First-principles data

With TM, we obtain for the (1 1 0) ordered InAs0.5Sb0.5 surface (Pmc21, No. 26) (slab thickness = 11.6 Å) (remark: doubtful: it includes the strain energy of another functional's geometry) a surface energy of 0.44 J m⁻².

Calculations on the (1 1 0) Ag2PtBa4 surface (C2/m, No. 12) (slab thickness = 13.5 Å) with r2SCAN+D3(BJ)-ATM yield a surface energy of 0.63 J m⁻².

With PBEsol, we obtain for the (0 0 1) NbNa3Se4 surface (I-43m, No. 217) (slab thickness = 14.7 Å) a surface energy of 0.23 J m⁻².

With HSE06, we obtain for the (1 1 0) Zn3RuHf4 surface (P4/mmm, No. 123) (slab thickness = 4.6 Å) (remark: doubtful: it includes the strain energy of another functional's geometry) a surface energy of 1.95 J m⁻².